rhombohedral NbTaSr3O8 [R3m] by r2SCAN (remark: doubtful: the cell and its end members may not have kept one structure) → formation energy referenced to the R-3m phases of Sr3Ta2O8 and Sr3Nb2O8 0.041 meV per atom
orthorhombic Mo3WTa4 [Pmmm], neutral molybdenum vacancy (site 1 of 2), pure-element reservoirs, 32-atom supercell by PBEsol → defect formation enthalpy ΔHf 3.57 eV
rhombohedral BiRb2CsF6 [R3], neutral interstitial hydrogen atom, periodic cell with 40 atoms by HSE06 (remark: doubtful: a hybrid seldom loses a moment, so this one has probably kept a false state from its start) → theoretical maximum gap around the Fermi energy 4.035 eV, theoretical highest occupied to lowest unoccupied eigenvalue gap 0.000 eV, total spin moment per cell 0.000 Bohr magnetons, maximum local spin moment 0.000 Bohr magnetons
tetragonal Rh9MoTa2 [P4/mmm], neutral molybdenum antisite on the tantalum site, pure-element reservoirs, 48-atom supercell by PBEsol → defect formation enthalpy ΔHf 1.68 eV
(010) orthorhombic ZnBeS2 surface [Pmc21], 12.5 Å slab by HSE06 → IP 6.63 eV
Sc2Co3Cu2Au2 [Fmm2] by PBEsol → ΔEf -0.36 eV/atom
(100) orthorhombic SnCa2O4 surface [Pbam], 8.6 Å slab by MACE-MPA-0 (machine-learned potential) → specific surface energy 1.56 J/m²
cubic CuNi3O [Pm-3m] by AM05 → DOS near EF (about ±0.4 eV) 1.083 states/eV per atom